DFT results

[HSE06 + spin-orbit coupling] monoclinic HgCu2SiTe3Se (space group Cm), hole carriers: thermopower S with 1e+18 carriers/cm³ at 300 K = 359 μV K⁻¹, thermopower S with 1e+19 carriers/cm³ at 300 K = 181 μV K⁻¹, thermopower S with 1e+20 carriers/cm³ at 300 K = 83 μV K⁻¹, thermopower S with 1e+21 carriers/cm³ at 300 K = 36 μV K⁻¹
[r2SCAN+U] monoclinic Cr3Mn3O8 (space group C2/m), absolute temperature 300 K: phonon frequency below which 50% of the heat is carried for a grain size of 100 nm = 108 cm^-1, phonon frequency below which 90% of the heat is carried for a grain size of 100 nm = 263 cm^-1
[r2SCAN] tetragonal MgCu2SiS4 (space group I-42m), absolute temperature 600 K: 3rd-order/2nd-order force ratio in percent for thermal displacements with classical statistics = 28, four-phonon percentage of the total scattering rate of heat-carrying phonons = 23, 100 × κC/(κP + κC) = 10
[r2SCAN+U] orthorhombic FeY3O6 (space group Cmc21): ferroelectric switching barrier (upper bound) = 190 meV/atom, upper bound to the double-well depth of the polar distortion = 190 meV/atom, upper limit of the intrinsic coercive field = 140 MV/cm, energy difference ΔE (non-polar reference minus polar structure) = 190 meV/atom
[r2SCAN] monoclinic Al2Se3 (space group Cc): refractive index for light polarized at θ = 59° from z and φ = 0° from x = 2.334, nb = 2.335, refractive index for light polarized at θ = 31° from z and φ = 180° from x = 2.367
[r2SCAN] triclinic WCaON2 (space group P1) (remark: signs depend on the cell's orientation): optical-phonon contribution to the Pockels tensor element r33 = -36.8 pm/V, optical-phonon contribution to the Pockels tensor element r13 = -20.7 pm/V, optical-phonon contribution to the Pockels tensor element r51 = -14.3 pm/V, optical-phonon contribution to the Pockels tensor element r23 = -11.8 pm/V, optical-phonon contribution to the Pockels tensor element r31 = 11.2 pm/V, optical-phonon contribution to the Pockels tensor element r12 = -8.52 pm/V
[r2SCAN] benitoite-type CaKP3O9: ε∞ = 2.30, ε_ionic = 2.75, refr. index = 1.52, birefringence = 0.000, reflectivity below the band gap = 0.042, electronic contribution to the polarizability = 15.1 Å³ per formula unit
[r2SCAN] cubic Al2Y6O (space group Fm-3m): vibrational free energy at 50 K = 28 meV/atom, vibrational free energy at 100 K = 24 meV/atom, vibrational free energy at 200 K = 2 meV/atom, vibrational free energy at 298 K = -30 meV/atom, vibrational free energy at 600 K = -172 meV/atom, vibrational free energy at 1000 K = -420 meV/atom
[r2SCAN + spin-orbit coupling] monoclinic Bi3AsTe3 (space group P21/m), hole carriers (remark: The undoped crystal's own electrons and holes change the coefficient by 10 μV/K or more up to 10²⁰ per cm³ at 300 K, up to 10²¹ at 600 K and up to 10²¹ at 900 K, and the second set's often at heavier doping and lower temperature too. Those values, of which some even have their sign reversed, hang on the overlap, and on giving electrons and holes the same relaxation time. r2SCAN can close a real gap. HSE06 gives these bands no gap): thermopower S with 1e+18 carriers/cm³ at 600 K = -96 μV K⁻¹, thermopower S with 1e+19 carriers/cm³ at 600 K = -94 μV K⁻¹, thermopower S with 1e+20 carriers/cm³ at 600 K = -69 μV K⁻¹, thermopower S with 1e+21 carriers/cm³ at 600 K = 81 μV K⁻¹
[r2SCAN+rVV10] monoclinic BiZnSr2As (space group P21/m): square root of the a-axis mean-square displacement of Bi at 298 K = 0.124 Å, u_rms(Bi) along b at 298 K = 0.099 Å, Bi c-axis RMS displacement at 298 K = 0.127 Å, square root of the a-axis mean-square displacement of As at 298 K = 0.115 Å, u_rms(As) along b at 298 K = 0.103 Å, As c-axis RMS displacement at 298 K = 0.118 Å
[r2SCAN and r2SCAN+rVV10] HfZrSeS5 (space group Pm): ε∞ = 7.37, ε_ionic = 3.25, refr. index = 2.71, birefringence = 0.562, reflectivity below the band gap = 0.213, electronic contribution to the polarizability = 27.7 Å³ per formula unit
[HSE06 + spin-orbit coupling] hexagonal LiMgN2H18B3 (space group P63/m), CB electrons: thermopower S with 1e+18 carriers/cm³ at 300 K = -468 μV K⁻¹, thermopower S with 1e+19 carriers/cm³ at 300 K = -273 μV K⁻¹, thermopower S with 1e+20 carriers/cm³ at 300 K = -110 μV K⁻¹, thermopower S with 1e+21 carriers/cm³ at 300 K = -54 μV K⁻¹
[r2SCAN] orthorhombic Y4GeO8 (space group Pnma), absolute temperature 300 K: median phonon MFP for thermal transport = 17 nm, median group velocity of heat-carrying phonons = 2.7 km/s, median relaxation time τ of the heat carriers = 5.7 ps
[HSE06 + spin-orbit coupling] orthorhombic Ga2Li2GeS6 (space group Fdd2), CB electrons: thermopower S with 1e+18 carriers/cm³ at 600 K = -686 μV K⁻¹, thermopower S with 1e+19 carriers/cm³ at 600 K = -487 μV K⁻¹, thermopower S with 1e+20 carriers/cm³ at 600 K = -291 μV K⁻¹, thermopower S with 1e+21 carriers/cm³ at 600 K = -103 μV K⁻¹
[r2SCAN+rVV10] orthorhombic AuLaS2 (space group Pnnm): average volume per atom = 25.2 Å^3/atom
[r2SCAN] orthorhombic NiSrC2 (space group Amm2): elastic constant C11 = 152 GPa, elastic constant C12 = 46.0 GPa, elastic constant C13 = 52.9 GPa, elastic constant C22 = 272 GPa, elastic constant C23 = 78.6 GPa, elastic constant C33 = 229 GPa
[r2SCAN] triclinic Mn3Pr2Sb4S12 (space group P-1) (remark: has imaginary modes; without LO-TO splitting): top zone-centre optical mode = 336 cm^-1
[HSE06 + spin-orbit coupling] tetragonal ZnCa3ON2 (space group P4/mmm), CB electrons: thermopower S with 1e+18 carriers/cm³ at 600 K = -675 μV K⁻¹, thermopower S with 1e+19 carriers/cm³ at 600 K = -477 μV K⁻¹, thermopower S with 1e+20 carriers/cm³ at 600 K = -281 μV K⁻¹, thermopower S with 1e+21 carriers/cm³ at 600 K = -101 μV K⁻¹
[r2SCAN+U and HSE06] BaCrP2O7 (space group P-1): strongest infrared line wavenumber = 1045 cm^-1, band strength A of the most intense IR absorption = 1015 km/mol, total infrared absorption intensity = 7017 km/mol, highest LO frequency of the IR-active modes = 1258 cm^-1
[HSE06 + spin-orbit coupling] Tl2SnO3 (space group Pnma), electrons: thermopower S with 1e+18 carriers/cm³ at 600 K = -577 μV K⁻¹, thermopower S with 1e+19 carriers/cm³ at 600 K = -386 μV K⁻¹, thermopower S with 1e+20 carriers/cm³ at 600 K = -226 μV K⁻¹, thermopower S with 1e+21 carriers/cm³ at 600 K = -76 μV K⁻¹
[r2SCAN] tetragonal In2TiMg (space group P4/mmm): scattering efficiency of the strongest Raman line = 0 ×10⁻⁹ per cm per sr, Raman efficiency (total) = 0 ×10⁻⁹ per cm per sr
[r2SCAN] weberite-type AlZnAg2F7: minimum aluminum–fluorine bond distance d_min = 1.80 Å, minimum zinc–fluorine bond distance d_min = 2.00 Å, minimum silver–fluorine bond distance d_min = 2.37 Å
[HSE06 + spin-orbit coupling] tetragonal Sc2SrBa2O6 (space group I4/mmm), CB electrons: thermopower S with 1e+18 carriers/cm³ at 300 K = -560 μV K⁻¹, thermopower S with 1e+19 carriers/cm³ at 300 K = -362 μV K⁻¹, thermopower S with 1e+20 carriers/cm³ at 300 K = -165 μV K⁻¹, thermopower S with 1e+21 carriers/cm³ at 300 K = -26 μV K⁻¹
[HSE06 + spin-orbit coupling] trigonal GeAs4Se7 (space group P-3m1): intrinsic charge-carrier density (ni, 600 K) = 1.1e+17 cm^-3, intrinsic charge-carrier density (ni, 900 K) = 1.8e+18 cm^-3